low-cristobalite SiO₂ (101) facet terminated by single silanols at 4.9/nm², N atom (in C8H14HfNO; bonded to 2 C and Hf) of the adsorbed product of the step O-Hf(C5H5)(NMe2)2* + MeOH → O-Hf(C5H5)(NMe2)(OMe)* + HNMe2 (earlier: HfCp(NMe2)3 binds at O-H and loses NMe2 as HNMe2), adsorbed at a surface density of 0.61 × 10¹⁴ per cm² | PBEsol ΔSCF on r2SCAN+rVV10 geometries (remark: not checked against measurements; the product may have lower forms) | N 1s core-level shift (CLS) vs. N bonded to 2 C and Hf in gas-phase CpHf(NMe2)3, averaged over 3 such atoms: 0.28 eV
wurtzite AlN (P63mc), Ge on Al's site next to Zn on Al's site, charge 0, atom: N with 1 Ge at 1.83 Å, 2 Al at 1.88 to 1.89 Å and 1 Zn at 2.06 Å, 1.8 Å from the defect | PBEsol ΔSCF on r2SCAN geometries (remark: such values missed their lab check) | ΔBE(N 1s) vs. defect-free bulk: 0.29 eV